| Compound | System | Theory | Remark | log10 θ_eq of the intact molecule at 250 °C, neglecting reactions |
|---|---|---|---|---|
| methylated a-SiO2 (SiOCH model) with 2.8 Si-CH3 and 1.4 OH per nm² | bis(ethylcyclopentadienyl)ruthenium adsorbed on a full inhibitor layer of butanoic acid (bound by nPrCOOH + OH* → C4H7O2* + H2O; 0.7 per nm²), cell footprint 1.45 nm², gas pressure set to 10 Pa | transition-state theory on r2SCAN+rVV10 | not checked against measurements; one patch of a glass that a learned potential made; the slab may have a lower form; with estimated vibrations | -8.5 |